Computed values

At the r2SCAN on HSE06 geometries level, substitutional zinc (Zn(Si)) in diamond cubic Si [Fd-3m] (charge -1, spin 1/2, about Cs symmetry, nucleus: Si with 4 Si at 2.36 to 2.37 Å, 3.81 Å from the atom with the most spin, mean of 2 alike) (remark: the isotropic part lacks core polarization) shows an isotropic hyperfine interaction with the ²⁹Si nucleus of -18.7 MHz and a silicon-29 dipolar hyperfine coupling constant (A∥ − A_iso)/2 of -4.70 MHz.
At the PBEsol on HSE06 geometries level, indium replacing silicon (In(Si)) in 4H-SiC (4H polytype, charge 0, spin 1/2, on the hexagonal site of Si, about C1 symmetry, nucleus: Si with 4 C at 1.86 to 1.89 Å, 5.01 Å from the atom with the most spin) (remark: rough, as it's sensitive to the k-mesh; the isotropic part lacks core polarization) shows an isotropic hyperfine interaction with the ²⁹Si nucleus of 8.91 MHz and a silicon-29 dipolar hyperfine coupling constant (A∥ − A_iso)/2 of -2.13 MHz.
At the DD-PBE0 on HSE06 geometries level, lead replacing silicon (Pb(Si)) in alpha-quartz SiO₂ [P3₂21] (charge +1, spin 1/2, about C1 symmetry, nucleus: Si with 4 O at 1.60 to 1.64 Å, 3.35 Å from the atom with the most spin) (remark: HSE06, which gave the structure, may spread the hole too far; the isotropic part lacks core polarization) shows an isotropic hyperfine interaction with the ²⁹Si nucleus of 1.91 MHz and a silicon-29 dipolar hyperfine coupling constant (A∥ − A_iso)/2 of -0.43 MHz.
According to PBEsol on HSE06 geometries, a hydrogen–titanium defect pair (Hᵢ–Ti(Si)) in β-Si₃N₄ [P6₃/m] (charge 0, spin 1/2, about Cs symmetry, nucleus: Si with 4 N at 1.73 to 1.74 Å, 4.64 Å from the atom with the most spin) (remark: the isotropic part lacks core polarization) has an isotropic hyperfine interaction with the ²⁹Si nucleus of -12.4 MHz and a silicon-29 dipolar hyperfine coupling constant (A∥ − A_iso)/2 of -0.69 MHz.